DFT results

Calculations on a (11-20)-oriented Na2TiTeO6 surface [R-3] (10.8 Å film) with HISS yield a conduction band minimum below the vacuum level of 3.90 eV.
Calculations on a (11-20)-oriented BaGaGeH surface [P3m1] (8.6 Å film) with GGA-PBEsol yield a conduction band minimum below the vacuum level of 3.19 eV.
Calculations on a (110)-oriented MgLa2O4 surface [Cmce] (7.5 Å film) with LAK yield a conduction band minimum below the vacuum level of 1.42 eV.
With BEEF-vdW, we obtain for a (010)-oriented ordered In0.8Ga0.2P0.2Sb0.8 surface [Cm] (8.9 Å film) a conduction band minimum below the vacuum level of 4.04 eV.
Calculations on a (11-20)-oriented NaBeP surface [P-6m2] (14.6 Å film) with HSE06 yield a conduction band minimum below the vacuum level of 3.15 eV.
With HISS, we obtain for an As dopant on a S site (AsS) (site 2 of 2) in a sheet of Mo3S2Se4 (16.7% As) (remark: doubtful) a conduction band minimum below the vacuum level of 5.33 eV.
Calculations on a (110)-oriented Cd2OS surface [Cmc21] (7.0 Å film) with GGA-PBEsol (remark: doubtful: the cells may differ in a second way, such as a distortion that only some of them made, so their differences needn't come from the stated change) yield a conduction band minimum below the vacuum level of 4.74 eV.
With LDA, we obtain for a (100)-oriented RbAgInCl6 surface [C2] (13.8 Å film) a conduction band minimum below the vacuum level of 6.32 eV.